[optB88-vdW//rev-vdW-DF2] CH3O on Ru(0001) with 2.9 TMM nm⁻² preadsorbed, 1.02 nm² cell, tmm: trimethylenemethane (remark: the same calculation in rev-vdW-DF2 missed its lab check on clean surfaces): energy of formation from CH4(g), H2O(g) and H2(g) = 0.77 eV, weakening of adsorption relative to the clean surface (positive if weaker) = 0.49 eV